Calculations on YMg14Si (space group Amm2, orthorhombic) with r2SCAN meta-GGA yield a nearest-neighbour Mg–Si distance of 2.95 Å, a smallest magnesium–magnesium separation d_min of 2.98 Å and a nearest-neighbour Y–Si distance of 3.09 Å.